SiH₄ (C2/c, #15), at a pressure of 8 GPa / r2SCAN+D3(BJ) (remark: doubtful: two programs disagree under rev-vdW-DF2) / average volume per atom 7.8 Å³ per atom
La₂Mn₃ZnSn₄ (P4̄m2, #115) / PBEsol (remark: not the ground state) / calculated density 7.309 g/cc / avg. NN distance r_NN 2.799 Å / a-axis length 4.377 Å / lattice parameter c 11.65 Å / mean bond length between the Sn site and its 5 nearest neighbours 2.688 Å
VNi₂Si₃ (Ibam, #72) / PBEsol+DMFT / largest local d moment surviving at long times in the paramagnet 0.609 μ_B / max. instantaneous d moment 2.034 μ_B / mass enhancement m*/m 1.449
CaAg₆Sn₂ (P4/mmm, #123) / r2SCAN / enthalpy of formation -0.14 eV/atom
MnIn2 (P4/mmm) / PET-OMat-S (machine-learned potential) / isotropic shear modulus μ (Hill approximation) 50.27 GPa / Young's modulus (Voigt–Reuss–Hill average) 134.1 GPa / elastic constant C11 199.3 GPa / elastic constant C12 65.14 GPa / elastic constant C13 103.2 GPa / elastic constant C33 323.9 GPa
PtSbS (P2₁3, #198), at a pressure of 2 GPa / r2SCAN / average volume per atom 19.9 Å³ per atom
W₆S₃O (Amm2, #38) / HSE06 / D(E) averaged from about 0.2 eV below to about 0.2 eV above E_F 0.593 states/eV per atom
HfNb₅AlN₇ (I4mm, #107) / PBEsol / D(E) averaged from about 0.4 eV below to about 0.4 eV above E_F 0.347 states/eV per atom
NaAlSe₂ (I4̄2d, #122) / PET-OMat-S+D3(BJ) (machine-learned potential) (remark: doubtful: it relaxed to a cell whose proportions differ from the given one's by over 8%; without LO-TO splitting) / highest Γ-point phonon frequency 384 cm^-1
YScC3N6 (Cm) / PET-OMat-S (machine-learned potential) / average volume per atom 12.1 Å³ per atom
TiFe₂Al (P4/mmm, #123) / PBEsol / D(E) averaged from about 0.2 eV below to about 0.2 eV above E_F 1.129 states/eV per atom / average band velocity magnitude at E_F 1.948 10⁵ m/s / spin polarisation in the vicinity of the Fermi level -49.35 % / maximum atom-resolved spin moment 0.350 μ_B
Ga6As3P2Sb (Cm), +2% uniaxial strain along [001] / r2SCAN / average volume per atom 23.3 Å³ per atom